Calculated properties

With MEAM (force field), we obtain for the (0001) rhombohedral Fe6Co surface [R-3m, rhombohedral] (5.7 Å film) a surface energy of 2.60 J/m².
With r²SCAN, we obtain for a neutral vacancy on the platinum sublattice (site 2 of 5) in triclinic Pt5Cu6 [P1, triclinic] (33-atom cell, Pt-rich) a formation energy of 1.33 eV.
Calculations on the (010) orthorhombic Cd3Zn2Se2Te3 surface [Imm2, orthorhombic] (8.7 Å film) with r²SCAN yield a theoretical band gap of 1.61 eV.
With WC, we obtain for a neutral vacancy on the titanium sublattice (next to 12 Ti) in cubic Ti7Al [Fm-3m, cubic] (32-atom cell) a density of states within about 0.4 eV of the Fermi level of 1.474 states/eV per atom.
With r²SCAN, we obtain for Fe2NiPt [P4/mmm] a magnetic moment of 1.78 μB per atom.
With r²SCAN, we obtain for a neutral chromium antisite on the aluminum site (next to 11 Al and 1 Cr) in tetragonal CrAl8 [I4/mmm, tetragonal] (27-atom cell) a density of states within about 0.4 eV of the Fermi level of 0.451 states/eV per atom, a spin polarisation near the Fermi level of -9.19 % and a largest spin moment on one atom of 3.080 μB.
Calculations on monoclinic CsRb3Sn4Bi4 [Cm, monoclinic] with r²SCAN yield a mean distance from Cs to its 16 nearest neighbours of 4.358 Å and a mean distance from Rb to its 16 nearest neighbours of 4.324 Å.
Calculations on a lanthanum-on-tungsten substitution in wolframite-type zinc tungstate (1 in 4) with DD-r²SCANH (remark: doubtful: the k-mesh, or the interpolation on it, may be too coarse) yield a theoretical gap between filled and empty levels of 0.764 eV.
With r²SCAN+rVV10, we obtain for a neutral indium antisite on the gold site in tetragonal Au2In3Sn [P-4m2, tetragonal] (24-atom cell, from the pure elements) (remark: doubtful: it includes the strain energy of another functional's geometry) a formation energy of 1.00 eV.
With rev-vdW-DF2, we obtain for the (010) surface of YNiAl3 [Pnma] (4.0 Å film) (remark: doubtful: it includes the strain energy of another functional's geometry) a surface energy of 1.63 J/m².
Calculations on a neutral vacancy on the aluminum sublattice in cubic VAl12 [Im-3, cubic] (52-atom cell) with r²SCAN yield a mean outward shift of the defect site's first shell of neighbours of -0.012 Å and a largest shift of a host atom of 0.112 Å.
With HSE, we obtain for a silver-on-molybdenum substitution in ε-molybdenum trioxide (1 in 8) (remark: doubtful) a theoretical widest gap near the Fermi level of 1.647 eV, a theoretical gap between filled and empty levels of 1.647 eV, a net spin moment of the cell of 1 μB and a largest spin moment on one atom of 1.779 μB. Experiment gives undoped MoO3 (α, orthorhombic, Pnma) an optical gap of 3.1 eV (powder, 298 K, approximate, UV-Vis diffuse reflectance).